Task: estimate the r²SCAN+rVV10 result for I41/amd YSi2(103) on I41/amd TbPO4(110).
Answer: minimum interfacial distance 2.26 Å and interfacial dipole 0.21 eV

Task: estimate the r²SCAN+rVV10 result for an orthorhombic V2B3(010)/hexagonal TaB2(10-11) stack.
Answer: work of interfacial separation 4.31 J/m², minimum interfacial distance 2.20 Å and contact potential -0.32 eV